{"formula": "BaPd2Ag4", "sg": "I4/mmm", "xc": "HSE06", "density of electronic states g(E) within roughly 0.4 eV on either side of the Fermi level [states/eV per atom]": 0.238}